1. tetragonal HfN4Ti2V (No. 139): DFT-LDA (remark: not the ground state; doubtful: it includes the strain energy of another functional's geometry) formation energy -1.9 eV per atom
2. SrMgGe (Pnma): HSE06 hybrid DFT formation energy -0.6 eV per atom
3. monoclinic Hg2OS (No. 8): r2SCAN meta-GGA formation energy -0.2 eV per atom
4. tetragonal PtTa7 (No. 139): MACE-MPA-0 (machine-learned potential) formation energy -0.2 eV per atom
5. InGa2P3 (C222): AM05 (remark: doubtful: it includes the strain energy of another functional's geometry) formation energy -0.3 eV per atom
6. ZnCP2 (C2/m): DFT-LDA (remark: doubtful: it includes the strain energy of another functional's geometry) formation energy 0.6 eV per atom
7. tetragonal Al2LaNi5 (No. 139): SCAN (remark: doubtful: it includes the strain energy of another functional's geometry) formation energy -0.4 eV per atom
8. Mg3Zn3S2Se2Te2 (P1): r2SCAN meta-GGA formation energy -1.0 eV per atom
9. triclinic HSeTl (No. 2): rVV10 formation energy -0.1 eV per atom
10. monoclinic Ba2ClN2 (No. 15): r2SCAN meta-GGA formation energy -1.4 eV per atom
11. InAl2P2Bi (I-4m2): DFT-LDA formation energy -0.2 eV per atom
12. CdTlPSe (R3m): WC (remark: doubtful: it includes the strain energy of another functional's geometry) formation energy -0.2 eV per atom
13. orthorhombic MoNbPt2Rh2Zn2 (No. 21): DFT (PBEsol) formation energy -0.4 eV per atom
14. orthorhombic InO7TaY2 (No. 40): MACE-MPA-0 (machine-learned potential) formation energy -3.1 eV per atom
15. Ba4MgSe5 (R-3m): HSE06 hybrid DFT (remark: doubtful: it includes the strain energy of another functional's geometry) formation energy -2.0 eV per atom
16. tetragonal Cd2Mg3Rh (No. 123): DFT (PBEsol) formation energy -0.3 eV per atom